Simulation summary

[r2SCAN+rVV10] Ge(110):H (1 H per top Ge), etch step (*Ge)(*GeH)2Ge• + CF4(g) → (*Ge)(*GeH)2GeF + CF3(g) (the dangling bond taking F from CF4), 1.36 nm² cell (remark: its k-points omit Γ, so the gap may be too wide): highest occupied level of the slab (before the step, relative to vacuum) = -4.88 eV, lowest unoccupied level of the slab (before the step, relative to vacuum) = -4.07 eV, highest occupied level of the slab (after the step, with any gaseous product gone, relative to vacuum) = -5.18 eV